DFT results

Fe$_{2}$Co (C2/m) was studied in DFT-r2SCAN, where its electronic DOS at the Fermi energy equals 0.34 per eV per atom.

FePd12Ga3 (P4/mmm) was studied in DFT-r2SCAN, where its mean Bader basin volume V$_{Bader}$ of Fe equals 10.7 Å³, its mean Bader basin volume V$_{Bader}$ of Pd equals 15.6 Å³ and its mean Bader basin volume V$_{Bader}$ of Ga equals 12.0 Å³.

MnAmI$_{6}$ (C2/m) was studied in DFT-HSE06, where its maximum absolute local magnetic moment on Am (atomic-sphere integration) equals 5.93 Bohr magnetons, its maximum absolute local magnetic moment on Mn (atomic-sphere integration) equals 4.49 Bohr magnetons and its maximum absolute local magnetic moment on I (atomic-sphere integration) equals 0.14 Bohr magnetons.

Within r2SCAN+rVV10, C$_{12}$H$_{12}$I$_{3}$N$_{2}$Sb (P-1) is found to have an atomic volume of 14.2 Å^3/atom.